AgMnO2(100) slab (space group C2/m), t_film = 10.7 Å by vdW-DF-C09 (remark: not the ground state) → electron affinity 4.50 eV
Lu2TiO5(001) slab (space group Cmcm), t_film = 10.3 Å by SCAN+rVV10 → electron affinity 1.34 eV
MgZn2O3(10-10) slab (space group P-3m1), t_film = 10.4 Å by HSE12s → electron affinity 4.59 eV
Ba2Sr2P2O (space group I4/mmm), (100) surface, 12.1 Å film by r²SCAN+D4 → electron affinity 2.11 eV
HgAsP(11-20) slab (space group R3m), t_film = 5.1 Å by HISS → electron affinity 3.72 eV
ordered AlAs0.4Sb0.6(11-20) slab (space group R3m), t_film = 6.3 Å by GGA-PBEsol → electron affinity 5.04 eV
Cu2CrSe4, Ga_{Cu} in a sheet, sublattice concentration 1/8 by HSE → electron affinity 5.05 eV
Sc3GeN (space group P4/mbm), (101) surface, 3.5 Å film by HSE12+SOC (remark: doubtful: this k-mesh is coarse for a metal) → electron affinity 2.39 eV
CdZn2S2Te(11-20) slab (space group P3m1), t_film = 10.2 Å by r²SCAN+D3(BJ) → electron affinity 3.78 eV
BaPdO3(10-10) slab (space group P6_3mc), t_film = 9.8 Å by HISS → electron affinity 1.56 eV
WReS4, isolated sheet by r²SCAN+SOC → electron affinity 5.69 eV
Sr2Sb2Te, (101) thin film, thickness t ≈ 12 Å (ordered-cell indices), Bi substitution at the outermost Sb sites by GGA-PBEsol → electron affinity 2.52 eV
AuSbS2(010) slab (space group P-1), t_film = 11.6 Å by HSE12 → electron affinity 4.18 eV
TiGeTe6 (space group C2/m), isolated sheet, 1 layer thick by HSE06+D3(BJ) → electron affinity 4.18 eV
KSnF3 (space group R-3), (10-11) surface, 21.4 Å film by HISS → electron affinity 0.99 eV
Hf2ZrSnS8 (space group Pm), sheet, 2 layers by TM → electron affinity 5.61 eV
ordered GeS0.5Se0.5 (space group Pmc2_1), isolated sheet, 3L by PBE0@PBE (remark: doubtful) → electron affinity 2.96 eV
Rb2CdSbH(010) slab (space group P2_1/m), t_film = 4.7 Å by GGA-PBEsol → electron affinity 1.51 eV
Pt3PdSe8, isolated sheet by r²SCAN → electron affinity 4.84 eV
In4GaP4As (space group I-4m2), (100) surface, 6.2 Å film by HISS+SOC → electron affinity 4.59 eV
MgSn4Te5(11-20) slab (space group R-3m), t_film = 8.8 Å by GGA-PBEsol → electron affinity 3.89 eV
Fr2Se, (110) thin film, about 15 Å thick, with rubidium in place of the outermost francium by HSE12 → electron affinity 1.73 eV
BaMgAsF(100) slab (space group P4/nmm), t_film = 6.5 Å by N12-SX → electron affinity 2.19 eV
MoReS4 (space group Cm), isolated sheet, 1 layer thick by vdW-DF2 → electron affinity 4.71 eV
Tl2HgGeTe4(100) slab (space group I-42m), t_film = 8.3 Å by HISS → electron affinity 4.06 eV
As2O3, sheet by r²SCAN → electron affinity 2.11 eV
CoI3 (space group C2/m), sheet, 3 layers by revTPSS → electron affinity 4.65 eV
LaTaO4 (lanthanum tantalate) (space group I4_1/a), (101)-oriented surface, t_film = 4.9 Å by GGA-PBEsol → electron affinity 2.63 eV
KTaO3 (space group R-3), (11-20) surface, 8.1 Å film by HSE → electron affinity 1.61 eV
corundum-type indium sulfide(11-20) slab, t_film = 9.9 Å by DFT-LDA → electron affinity 5.82 eV
Cu2SiSeTe2(110) slab (space group Cmc2_1), t_film = 12.1 Å by WC → electron affinity 4.50 eV
ordered In0.5Al0.5Se(001) slab (space group C2/c), t_film = 7.4 Å by HSEsol → electron affinity 3.44 eV